Simulation summary

At the r²SCAN+rVV10 shifted to the HSE06 gap level, orthorhombic Ba2YGaS5 (Cmc2_1) shows a long-wavelength limit of the optical refractive index n_∞ of 2.27, a high-frequency dielectric constant of 5.14, a refractive index at a wavelength of 589 nm of 2.37, a zero-frequency electronic birefringence Δn(0) of 0.061, a Δn at 589 nm of 0.075 and an E_onset (direct absorption, α = 1/μm) of 2.84 eV. According to r²SCAN shifted to the HSE06 gap, monoclinic Ta2O3(TeO3)2 (P2_1/c) has a long-wavelength limit of the optical refractive index n_∞ of 2.05, a high-frequency dielectric constant of 4.21, a refractive index at a wavelength of 589 nm of 2.11, a zero-frequency electronic birefringence Δn(0) of 0.024, a Δn at 589 nm of 0.025 and an Abbe number V_d of 26. According to r²SCAN shifted to the HSE06 gap + SOC, monoclinic Pb2ThF8 (C2/m) has a long-wavelength limit of the optical refractive index n_∞ of 1.77, a high-frequency dielectric constant of 3.15, a refractive index at a wavelength of 589 nm of 1.80, a zero-frequency electronic birefringence Δn(0) of 0.026, a Δn at 589 nm of 0.027 and an Abbe number V_d of 44. At the r²SCAN+rVV10 shifted to the HSE06 gap level, monoclinic RuO4 (C2/c) shows a long-wavelength limit of the optical refractive index n_∞ of 2.33, a high-frequency dielectric constant of 5.44, a refractive index at a wavelength of 589 nm of 2.49, a zero-frequency electronic birefringence Δn(0) of 0.014, a Δn at 589 nm of 0.020 and an Abbe number V_d of 11.